DFT results

| compound | symmetry | case | method | remark | result |
|---|---|---|---|---|---|
| SiC | F-43m | F interstitial at the C-core Lomer dislocation, Burgers vector 1/2⟨110⟩, line along ⟨110⟩, glide plane (001), core structure: 5/7 ring, one defect per 12.3 Å of line | r²SCAN | not checked against measurements; the crystal between the cell's cores is strongly sheared | ε(+1/-1) − E_VBM,bulk at the core 1.23 eV; Fermi level above the bulk VBM at which the defect in the bulk changes between charge states +1 and -1 0.71 eV |
| InP | F-43m | interstitial copper at the 90° Shockley partial with an phosphorus core, Burgers vector 1/6⟨112⟩, line along ⟨110⟩, glide plane (111), core structure: glide set, with the double-period reconstruction, one defect per 16.7 Å of line | HSE06 on r2SCAN geometries | not checked against measurements; includes the potential of a charged line, which depends on the cell | ε(+1/-1) − E_VBM,bulk at the core 0.58 eV; ε(-1/-3) − E_VBM,bulk at the core 1.25 eV |
| BAs | F-43m | substitutional Au on the B site at the As-core 30° Shockley partial, Burgers vector 1/6⟨112⟩, line along ⟨110⟩, glide plane (111), core structure: glide set, with its core atoms paired along the line, one defect per 13.5 Å of line | r²SCAN | not checked against measurements | ε(0/-2) − E_VBM,bulk at the core 0.67 eV; Fermi level above the bulk VBM at which the defect in the bulk changes between charge states +1 and 0 0.11 eV; Fermi level above the bulk VBM at which the defect in the bulk changes between charge states 0 and -1 0.53 eV; Fermi level above the bulk VBM at which the defect in the bulk changes between charge states -1 and -2 1.12 eV |
| AlN | P6_3mc | C substituting for Al at an a-type threading edge dislocation (TED), Burgers vector 1/3⟨11-20⟩, line along [0001], glide plane (1-100), core structure: 4 ring, one defect per 10.0 Å of line | r²SCAN | not checked against measurements | ε(+1/0) − E_VBM,bulk at the core 2.91 eV; Fermi level above the bulk VBM at which the defect in the bulk changes between charge states +1 and 0 3.25 eV; Fermi level above the bulk VBM at which the defect in the bulk changes between charge states 0 and -1 3.44 eV |